Compound & Case & Functional & Remark & Thermodynamic energy threshold E$_{thr}$ at 0 K [eV] \\
\hline
the gas-phase dissociative electron attachment e⁻ + RhH(chd) → Rh(chd)⁻ + H & chd: 1,3-cyclohexadiene & r2SCAN-D4//ωB97X-D3(BJ) & not checked against measurements & 2.48 \\
dissociative ionization of gaseous Co(CO)$_2$(NO)(OH$_2$) to Co(CO)$_2$(NO)⁺ + H$_2$O + 2e⁻ by electron impact & - & PBE0-D3(BJ)//ωB97X-D3(BJ) & not checked against measurements & 8.09 \\
PbBr + Br⁺ + 2e⁻ channel in the electron ionization of gas-phase PbBr$_2$ & - & r2SCAN-D4//ωB97X-D3(BJ) & not checked against measurements & 14.80 \\
gas-phase dissociative ionization e⁻ + SiPhF2 → SiF2⁺ + Ph + 2 e⁻ & - & B2GP-PLYP-D3(BJ)//ωB97X-D3(BJ) & not checked against measurements & 12.92 \\
the gas-phase dissociative electron attachment e⁻ + Ge(NHMe)(NEtMe) → Ge(NEtMe) + NHMe⁻ & - & B2GP-PLYP-D3(BJ)//ωB97X-D3(BJ) & not checked against measurements & 2.94 \\
gas-phase dissociative electron attachment e⁻ + Mo(allyl)(CO)2 → Mo(CO)2⁻ + allyl & - & r2SCAN-D4//ωB97X-D3(BJ) & not checked against measurements; a ground state's spin is unsure & 1.42 \\
the gas-phase dissociative ionization e⁻ + SiH2(OiPr) → SiH(OiPr) + H⁺ + 2 e⁻ & - & PBE0-D3(BJ)//ωB97X-D3(BJ) & not checked against measurements & 16.01 \\
gas-phase dissociative ionization e⁻ + BMeCl → BMe + Cl⁺ + 2 e⁻ & - & B2GP-PLYP-D3(BJ)//ωB97X-D3(BJ) & not checked against measurements & 17.01 \\
gas-phase DEA reaction TaH$_2$F$_3$ + e⁻ → TaHF$_3$ + H⁻ & - & ωB97M-V//ωB97X-D3(BJ) & not checked against measurements & 2.02 \\
gas-phase DEA reaction RuO(OH)$_2$ + e⁻ → Ru(OH)$_2$ + O⁻ & - & r2SCAN-D4//ωB97X-D3(BJ) & not checked against measurements; a ground state's spin is unsure & 3.66 \\
gas-phase dissociative ionization e⁻ + GeMe2(OMe)2 → GeMe2(OMe) + OCH3⁺ (rearranged) + 2 e⁻ & - & PBE0-D3(BJ)//ωB97X-D3(BJ) & not checked against measurements & 11.18 \\
gas-phase ion-pair formation e⁻ + (SiH2O)3 → H5O3Si3⁺ (SMILES O1[SiH]O[SiH2]O[SiH2]1) + H⁻ + e⁻ & parent molecule: cyclotrisiloxane & CCSD(T)//ωB97X-D3(BJ) & not checked against measurements & 10.04 \\
electron-attachment-induced CH$_3$ loss from gas-phase OAc giving CO$_2$⁻ & parent molecule: the neutral radical of the acetato ligand & ωB97M-V//ωB97X-D3(BJ) & not checked against measurements & -0.09 \\
gas-phase dissociative electron attachment e⁻ + SbH2(SMe) → SbH(SMe) + H⁻ & - & PBE0-D3(BJ)//ωB97X-D3(BJ) & not checked against measurements & 1.97 \\
the gas-phase dissociative ionization e⁻ + Ge2H6 → GeH2(GeH3)⁺ + H + 2 e⁻ & - & B2GP-PLYP-D3(BJ)//ωB97X-D3(BJ) & not checked against measurements & 10.79 \\
WOF$_2$ + O⁺ + 2e⁻ channel in the electron ionization of gas-phase WO$_2$F$_2$ & - & B2GP-PLYP-D3(BJ)//ωB97X-D3(BJ) & not checked against measurements & 20.87 \\